DFT results

* amorphous InGaZnO4 of low density (5.24 g/cm³), In atom (bonded to 5 O; 3.73 Å from the defect) at an O vacancy holding one H (charge +1; as H on metal; the missing O was bonded to 2 Ga and 1 Zn; nearest metals Ga at 1.7 Å, Ga at 1.8 Å, Zn at 3.4 Å, Ga at 3.9 Å and In at 3.9 Å): HSE06 on r2SCAN geometries (remark: such values missed their lab check, which had only other elements; a learned potential made the glass) ¹¹⁵In quadrupole coupling C_Q (eQV_zz/h) 132 MHz